Simulation summary

We ran r2SCAN on r2SCAN+rVV10 geometries on a surface Rh atom (bonded to 9 Rh, and to 2 Si of the adsorbate; 0.2 Å above the adsorbate-free surface's top heavy atom) beside reacted Si2Cl6 (split into 2 × Cl2Si (on Rh) and 2 × Cl (on Rh)) on clean Rh(111) surface (coverage 1.01 per nm²) (remark: other products may be lower) and found that its ground-state q_Bader(Rh) is -0.68 e and its Bader atomic charge q(Rh) in the core-hole final state, hole charge counted is -0.66 e.

When Rh_Ta at the unstable stacking fault along the 1/2[1-11] slip path on (110) in Ta [No. 229] is calculated with DFT (r2SCAN), the net atomic charge of Rh from Bader analysis, site nearest the fault plane is -1.50 e, the shortest interatomic distance from Rh at the site adjacent to the fault plane (closest site) is 2.72 Å, the Bader charge on Rh in the bulk-like region far from the fault is -1.48 e, the Rh nearest-neighbour distance far from the fault plane is 2.827 Å and the relaxation volume Ω_rel in the bulk-like region distant from the fault is -5.4 Å3.

When single Rh atom on freestanding 1T-HfS2 monolayer with two S vacancies at nearest sites on opposite faces (where it lands) is calculated with r2SCAN+rVV10, the net atomic charge of Rh from Bader analysis is -1.06 e and the r_min(Rh–Hf) is 2.53 Å.

When substitutional Rh on the Ta site in amorphous TaN (mean over sites) is calculated with DFT (r2SCAN) (remark: a learned potential made the glass), the net atomic charge of Rh from Bader analysis is 0.10 e, the V_Bader(Rh) is 15.6 Å3, the magnetic moment of Rh is 0.0 μB and the dNN of Rh is 2.09 Å.

When an extra Rh atom in amorphous Ti42C17N41 (relaxed from the largest voids, mean over sites) is calculated with DFT (r2SCAN) (remark: a learned potential made the glass), the net atomic charge of Rh from Bader analysis, saddle point of the easiest hop is -0.03 e, the V_Bader(Rh) at the lowest-barrier saddle point is 18.5 Å3, the Rh magmom at the transition state of the easiest hop is 0.0 μB and the nearest-neighbor distance of Rh at the saddle point of the lowest-barrier hop is 2.03 Å.

When interstitially incorporated Rh in amorphous TiSi (relaxed from the largest voids, mean over sites) is calculated with DFT (r2SCAN) (remark: a learned potential made the glass), the Rh Bader charge at the local minimum is -1.53 e, the Bader atomic volume of Rh in the relaxed resting position is 19.2 Å3, the magnetic moment on Rh at its relaxed site is 0.0 μB and the minimum interatomic distance to Rh at its resting site is 2.30 Å.

We ran r2SCAN+rVV10 on one Rh atom on free-standing pristine monolayer 1H-MoS2, at 6% biaxial tension (where it lands) and found that its net atomic charge of Rh from Bader analysis is 0.22 e, its m_Hirshfeld(Rh) is 0.27 μB, its net spin moment is 1 μB, its r_min(Rh–S) is 2.26 Å and its r_min(Rh–Mo) is 2.61 Å.

When one Rh atom on suspended graphene with a C mono-vacancy under 4% tensile biaxial strain (where it lands) is calculated with r2SCAN+rVV10, the net atomic charge of Rh from Bader analysis is 0.48 e, the m_Hirshfeld(Rh) is 0.28 μB, the net spin moment is 1 μB and the r_min(Rh–C) is 1.89 Å.

When interstitially incorporated Rh in amorphous Ru37Ta37N26 (relaxed from the largest voids, mean over sites) is calculated with DFT (r2SCAN) (remark: a learned potential made the glass), the net atomic charge of Rh from Bader analysis, saddle point of the easiest hop is -0.52 e, the V_Bader(Rh) at the lowest-barrier saddle point is 17.7 Å3, the Rh magmom at the transition state of the easiest hop is 0.0 μB and the nearest-neighbor distance of Rh at the saddle point of the lowest-barrier hop is 2.12 Å.

We ran DFT (r2SCAN) on an interstitial Rh atom in amorphous hydrogenated silicon carbonitride, a-SiCN:H, containing 39 at.% H (charge +3, mean over cells' lowest sites) (remark: the glass is a bond-switching model) and found that its net atomic charge of Rh from Bader analysis is 0.38 e and its net spin moment is 0 μB.

We ran DFT (r2SCAN) on interstitially incorporated Rh in amorphous MoN (relaxed from the largest voids, mean over sites) (remark: a learned potential made the glass) and found that its net atomic charge of Rh from Bader analysis, saddle point of the easiest hop is 0.00 e, its V_Bader(Rh) at the lowest-barrier saddle point is 16.0 Å3, its Rh magmom at the transition state of the easiest hop is 0.0 μB and its nearest-neighbor distance of Rh at the saddle point of the lowest-barrier hop is 2.06 Å.

When Rh on Pd's site in amorphous Pd80Si20 (mean over sites) is calculated with DFT (r2SCAN) (remark: a learned potential made the glass), the net atomic charge of Rh from Bader analysis is -0.43 e, the V_Bader(Rh) is 16.2 Å3, the magnetic moment of Rh is 0.0 μB and the dNN of Rh is 2.32 Å.